Simulation summary

Within Stillinger-Weber (force field), HgZnSeTe (R3m, No. 160) (+2% strain along [11$\bar{2}$0], no Poisson relaxation) is found to have a frequency of the lowest Γ-point optical mode (negative values denote imaginary frequencies) of 56.09 cm-1.

Within DFT-PBE, InGa$_2$Sb$_3$ (indium gallium antimonide) (P3m1, No. 156) is found to have a ΔE$_f$ of -0.1 eV/atom.